Simulation summary

| Compound | Symmetry | Case | Theory | Remark | Result |
|---|---|---|---|---|---|
| trigonal In2AlP3 | P3m1, no. 156 | neutral point defect F_i, 24 atoms/cell | PBE | - | largest shift of a host atom 0.329 Å |
| trigonal Li2MnN2 | P-3m1, no. 164 | point defect C_N, x_C = 12.5% | WC | - | net spin moment of the cell 11 μB; largest spin moment on one atom 2.708 μB |
| monoclinic Sc2In3AlN6 | C2/m, no. 12 | - | r2SCAN | - | volume 11.6 Å³ per atom |
| tetragonal TiSiS4 | P-4m2, no. 115 | - | LDA | - | computed band gap 0.61 eV |
| orthorhombic Nb2SC(010) slab | Imm2, no. 44 | d_slab = 6.4 Å | PBE | - | surface energy 1.73 J/m² |
| Al4N3P | P-43m | neutral Ar interstitial, 64-atom cell, from the pure elements | PET-OMAD-S (machine-learned potential) | doubtful: the cells may differ in a second way, such as a distortion that only some of them made, so their differences needn't come from the stated change | formation energy -0.05 eV |
| orthorhombic SrSi6N8 | Imm2, no. 44 | point defect O_N (site 3 of 3), sublattice concentration 1/16 | PBEsol | - | lattice constant a 7.858 Å; lattice constant b 9.311 Å; lattice constant c 4.824 Å; mean distance from the doped site to its 3 nearest neighbours 1.845 Å; change in volume per atom -0.043 % |
| Th2SiGe | Pmc21 | (010) surface, 11.7 Å film | PBEsol | - | density of states within about 0.2 eV of the Fermi level 0.906 states/eV per atom |
| AgP2SbSe6 | C2 | sheet, 1 layer | PBE+D3(BJ) | - | hole mass (harmonic mean over directions) 0.899 m_e |
| Ta2BP | R-3m | (11-20) surface, 6.7 Å film | PBEsol | - | density of states within about 0.2 eV of the Fermi level 0.518 states/eV per atom |
| tetragonal AlGaN2(100) slab | P-4m2, no. 115 | d_slab = 4.7 Å | PBEsol | - | electron affinity 4.02 eV |
| trigonal Ga2AlSb3 | P3m1, no. 156 | neutral point defect V_Sb (next to 4 Ga), relative to the pure elements, supercell of 24 atoms | PBEsol | doubtful | formation energy 2.56 eV |
| orthorhombic TiCo2NiSi2 | Pmc2_1, no. 26 | - | PBEsol | - | lattice constant a 3.516 Å; lattice constant b 7.563 Å; lattice constant c 5.158 Å |
| trigonal Ga2TeSe | P-3m1, no. 164 | - | PET-OMAD-S+D3(BJ) (machine-learned potential) | - | bulk modulus 36 GPa |
| trigonal Sc5AlN6(10-10) slab | P31m, no. 157 | d_slab = 5.4 Å | PBEsol | - | surface energy 1.56 J/m² |
| orthorhombic TiRuO4 | Cmmm, no. 65 | - | PBE | - | formation energy -1.95 eV per atom |